DFT results

We ran TPSS on In2B2As3Sb (Fmm2) (at 1 GPa) and found that its DOS near EF (about ±0.2 eV) is 0.071 states/eV per atom.

When Nb4LiAlC2 (niobium lithium aluminum carbide) (P-6m2) (on the lattice of Nb4ZnAlC2) is calculated with DFT (PBEsol), the DOS near EF (about ±0.2 eV) is 0.593 states/eV per atom.

When TiMoPdSi3 (titanium molybdenum palladium silicide) (Amm2) (on the lattice of TiMoNiSi3) is calculated with OFR2, the DOS near EF (about ±0.2 eV) is 0.669 states/eV per atom.

We ran PBEsol+SOC on RuPt intermetallic (P4/mmm) and found that its DOS near EF (about ±0.2 eV) is 1.360 states/eV per atom.

When KCu4S3 (potassium copper sulfide) (P4/mmm) (+1% biaxial strain in the (001) plane) is calculated with DFT-LDA, the DOS near EF (about ±0.2 eV) is 0.496 states/eV per atom.

When Ta4Co intermetallic (Ibam) is calculated with HLE17, the DOS near EF (about ±0.2 eV) is 1.054 states/eV per atom.

When SrFe2Se6 (P-31m) is calculated with DFT (PBEsol), the DOS near EF (about ±0.2 eV) is 0.792 states/eV per atom, the spin polarisation in the vicinity of the Fermi level is 9.50 % and the maximum local spin moment is 0.813 Bohr magnetons.

When delafossite RhPdO2 (-2.4% uniaxial strain along [0001], other dimensions held) is calculated with SOGGA, the DOS near EF (about ±0.2 eV) is 0.147 states/eV per atom, the E_strain is 10.65 meV atom⁻¹ and the uniaxial normal stress (compression negative) is -12.03 GPa.

We ran r2SCAN meta-GGA on Pd5Cu3 intermetallic (P4/mmm) (+1.5% shear strain between [100] and [001]) and found that its DOS near EF (about ±0.2 eV) is 0.947 states/eV per atom, its E_strain is 0.879 meV atom⁻¹ and its shear stress τ is 1.362 GPa.

When ZrTe (zirconium telluride) (P-6m2) is calculated with r2SCAN meta-GGA, the DOS near EF (about ±0.2 eV) is 0.142 states/eV per atom, the Hill-averaged shear modulus GH is 59.40 GPa, the Young's modulus (Voigt–Reuss–Hill average) is 148.7 GPa, the elastic tensor component C11 is 138.1 GPa, the elastic tensor component C12 is 61.58 GPa and the elastic tensor component C13 is 80.28 GPa.

We ran DFT (PBEsol) on ZrTi2V6 (C2/m) and found that its DOS near EF (about ±0.2 eV) is 1.591 states/eV per atom.

When SnSi2 (tin silicide) (I4/mmm) is calculated with r2SCAN+SOC, the DOS near EF (about ±0.2 eV) is 0.438 states/eV per atom and the average electron speed at the Fermi level is 13.13 10⁵ m/s.

When MoW2C (molybdenum tungsten carbide) (Cmcm) is calculated with WC, the DOS near EF (about ±0.2 eV) is 0.562 states/eV per atom.

When Ni3In2Sn3 intermetallic (R-3m) is calculated with MS0, the DOS near EF (about ±0.2 eV) is 0.489 states/eV per atom.

We ran DFT-LDA on Hf4BC3 (Pm-3m) and found that its DOS near EF (about ±0.2 eV) is 0.259 states/eV per atom.

We ran DFT (PBEsol) on YZnGa intermetallic (Imm2) (-1% uniaxial strain along [001]) and found that its DOS near EF (about ±0.2 eV) is 0.630 states/eV per atom, its E_strain is 0.870 meV atom⁻¹ and its uniaxial normal stress (compression negative) is -1.298 GPa.

We ran r2SCAN+D3(BJ)+SOC on BaRh2Sn intermetallic (Pmmn) and found that its DOS near EF (about ±0.2 eV) is 0.557 states/eV per atom and its energy relative to the R-3m phase is 15.52 meV atom⁻¹.

When NbPt (Pm-3m) is calculated with GAM, the DOS near EF (about ±0.2 eV) is 1.598 states/eV per atom and the average electron speed at the Fermi level is 3.773 10⁵ m/s.

When TaPd2Cu intermetallic (P4/mmm) (on the lattice of TaAu2Cu) is calculated with HSE06 hybrid DFT, the DOS near EF (about ±0.2 eV) is 0.402 states/eV per atom and the average electron speed at the Fermi level is 7.186 10⁵ m/s.

We ran SG4 on MgZrBi intermetallic (P4/nmm) and found that its DOS near EF (about ±0.2 eV) is 0.303 states/eV per atom, its Hill-averaged shear modulus GH is 32.62 GPa, its Young's modulus (Voigt–Reuss–Hill average) is 84.31 GPa, its elastic tensor component C11 is 104.8 GPa, its elastic tensor component C12 is 56.08 GPa and its elastic tensor component C13 is 36.40 GPa.

When hexagonal NbB2 is calculated with mBEEF, the DOS near EF (about ±0.2 eV) is 0.340 states/eV per atom and the average electron speed at the Fermi level is 8.427 10⁵ m/s.

When CdMoIr2 intermetallic (P4/mmm) is calculated with r2SCAN meta-GGA, the DOS near EF (about ±0.2 eV) is 0.515 states/eV per atom and the average electron speed at the Fermi level is 6.367 10⁵ m/s.

We ran r2SCAN meta-GGA on MnP-type NiGe (-0.5% uniaxial strain along [001]) and found that its DOS near EF (about ±0.2 eV) is 0.264 states/eV per atom, its E_strain is 0.139 meV atom⁻¹ and its uniaxial normal stress (compression negative) is -0.670 GPa.

We ran r2SCAN meta-GGA on SrPdNiSi5 (strontium palladium nickel silicide) (Imm2) (on the lattice of SrPdNiGa5) and found that its DOS near EF (about ±0.2 eV) is 0.335 states/eV per atom.